LAK predicts that BaCdSe2 (space group Pnma) has a density ρ of 5.26 g cm⁻³. LDA predicts that Ti2BC (space group Cmcm) has a density ρ of 4.89 g cm⁻³, a ΔE vs. competing phases of 46 meV atom⁻¹ and a DOS at the Fermi level of 0.38 per eV per atom. PBEsol predicts that MgTi6Ru6Al2Bi2 (space group I-4m2) has a density ρ of 7.49 g cm⁻³, a ΔE vs. competing phases of 117 meV atom⁻¹ and a DOS at the Fermi level of 0.55 per eV per atom. r2SCAN gives V3Ni4 (space group I4/mmm) a density ρ of 8.06 g cm⁻³, a ΔE vs. competing phases of 53 meV atom⁻¹, a cohesive energy per atom of 4.82 eV atom⁻¹ and a DOS at the Fermi level of 0.84 per eV per atom. r2SCAN gives K3IrO4 (space group I4/mmm) a density ρ of 4.42 g cm⁻³ and a cohesive energy per atom of 4.02 eV atom⁻¹. r2SCAN predicts that Sc5PdGe2 (space group Cmcm) has a density ρ of 4.90 g cm⁻³, a ΔE vs. competing phases of 27 meV atom⁻¹, a cohesive energy per atom of 4.83 eV atom⁻¹ and a DOS at the Fermi level of 0.40 per eV per atom. r2SCAN+rVV10 gives ZrNb21S36F7 (space group Cm) (no spin) a density ρ of 3.48 g cm⁻³, a cohesive energy per atom of 5.64 eV atom⁻¹ and a DOS at the Fermi level of 0.269 per eV per atom. r2SCAN gives NaLiAl2Te4 (space group I-4) a density ρ of 3.81 g cm⁻³, a ΔE vs. competing phases of 15 meV atom⁻¹ and a cohesive energy per atom of 3.20 eV atom⁻¹. r2SCAN+rVV10 predicts that Nb2Sn3C (space group P-3m1) has a density ρ of 7.85 g cm⁻³, a ΔE vs. competing phases of 100 meV atom⁻¹, a cohesive energy per atom of 5.52 eV atom⁻¹ and a DOS at the Fermi level of 0.37 per eV per atom. LDA predicts that In2Ti8N7 (space group P-6m2) has a density ρ of 6.33 g cm⁻³, a ΔE vs. competing phases of 72 meV atom⁻¹ and a DOS at the Fermi level of 0.32 per eV per atom. r2SCAN gives NaSr3SiS3 (space group P-1) a density ρ of 3.11 g cm⁻³, a ΔE vs. competing phases of 46 meV atom⁻¹ and a cohesive energy per atom of 4.32 eV atom⁻¹. r2SCAN+rVV10 predicts that Mg2FeRu(P2O7)2 (space group P-1) has a density ρ of 3.79 g cm⁻³, a ΔE vs. competing phases of 91 meV atom⁻¹ and a cohesive energy per atom of 5.47 eV atom⁻¹.